Simulation summary

Q: What does DFT (r2SCAN) give for V2Co9Ni (space group P4/mmm)?
A: The number of 3d electrons per vanadium atom in filled states is 3.9, the vanadium 3d band centre (filled states only, Fermi level at zero) is -2.83 eV, the number of 3d electrons per cobalt atom in filled states is 7.8, the cobalt 3d band centre (filled states only, Fermi level at zero) is -2.66 eV, the number of 3d electrons per nickel atom in filled states is 8.8 and the nickel 3d band centre (filled states only, Fermi level at zero) is -2.50 eV.

Q: What does r2SCAN+rVV10 give for Tl3TaSe4 (space group I-43m)?
A: The electric field gradient (EFG) Vzz at thallium nuclei is -12.8 ×10²¹ V/m², the η of the EFG at Tl is 0.00, the electric field gradient (EFG) Vzz at tantalum nuclei is 0.00 ×10²¹ V/m², the electric field gradient (EFG) Vzz at selenium nuclei is -5.44 ×10²¹ V/m² and the η of the EFG at Se is 0.00.

Task: estimate the DFT (r2SCAN) result for La5SnGe2 (space group #140).
Answer: bulk modulus 46 GPa

Task: estimate the DFT (r2SCAN) result for YPt9In2 (space group #123).
Answer: heat of formation -0.64 eV per atom

Q: What does r2SCAN+rVV10 give for NaZn2GaSe4 (space group I-42m)?
A: The electron DOS mass mde is 0.16 m0, the effective DOS Nc (T = 300 K) is 1.6e+18 per cm³, the ΔE to next CB is 1.42 eV, the effective hole mass is 0.82 m0, the valence-band density-of-states effective mass is 0.93 m0 and the Nv at 300 K is 2.2e+19 per cm³.

Task: estimate the hybrid DFT (HSE06) result for NaMgBr3 (space group #188).
Answer: computed smallest direct band-gap energy Eg,dir 5.43 eV, computed E_gap with SO coupling 5.24 eV and computed lowest direct bandgap including spin-orbit interaction 5.24 eV

Task: estimate the hybrid DFT (HSE06) result for Ga2PoSe2 (space group #109).
Answer: computed band gap 2.13 eV

Q: What does DFT (r2SCAN) give for Ti2MoCo (space group #225) (remark: metallic, and in good metals electrons carry most of the heat)?
A: The B/G is 2.28, the longitudinal sound velocity vL is 6.08 km s⁻¹, the transverse acoustic velocity is 3.20 km s⁻¹, the average sound velocity is 3.58 km s⁻¹, the Debye temperature θD is 440 K and the amorphous limit of the lattice thermal conductivity is 1.2 W/m·K.

Q: What does DFT (r2SCAN) give for alpha-Gd2Si2O7?
A: The average Bader volume per Gd atom is 14.3 Å3, the average Bader volume per Si atom is 2.8 Å3 and the average Bader volume per O atom is 14.5 Å3.

Task: estimate the DFT (r2SCAN) result for Mg2AlB6 (space group #55).
Answer: intraband plasma frequency 4.95 eV, Fermi velocity vF (rms) 8.25 ×10⁵ m/s, resistivity–mean free path product (ρλ) 18.3 ×10⁻¹⁶ Ω m², minimum plasma energy ħω_p 2.52 eV, ωp,max 7.78 eV and figure of merit ρλ along the optimal transport axis 7.93 ×10⁻¹⁶ Ω m²

Task: estimate the DFT (r2SCAN) result for Ti5C4O (space group #12).
Answer: DOS at the Fermi level 0.30 per eV per atom

Q: What does DFT (r2SCAN) give for La12Co6Cu (space group #204)?
A: The average Bader volume per La atom is 28.4 Å3, the average Bader volume per Co atom is 22.0 Å3 and the average Bader volume per Cu atom is 37.2 Å3.

Q: What does DFT (r2SCAN) give for Hf4PdN2 (space group #63)?
A: The first-neighbor distance r(Hf–N) is 2.25 Å and the first-neighbor distance r(Hf–Pd) is 2.66 Å.

Task: estimate the r2SCAN+rVV10 result for YGaTe3 (space group #40).
Answer: number of 4d electrons per yttrium atom in filled states 1.8, number of 4s electrons per gallium atom in filled states 1.1, VBM-referenced center of mass of the occupied Ga 4s partial DOS -6.96 eV, number of 4p electrons per gallium atom in filled states 1.9, number of 5s electrons per tellurium atom in filled states 1.7 and VBM-referenced center of mass of the occupied Te 5s partial DOS -10.78 eV

Task: estimate the DFT (r2SCAN) result for Fe5Al4 (space group #139).
Answer: wavelength at the reflectance minimum 560 nm and dip reflectivity R_dip 49 %

Q: What does DFT (r2SCAN) give for PdCrO4 (space group #65)?
A: The rigidity modulus is 97.9 GPa, the Young modulus is 260 GPa, the Poisson ratio is 0.33, the D_calc is 6.18 g/cc, the bulk modulus B is 247 GPa and the universal elastic anisotropy (AU) is 3.8.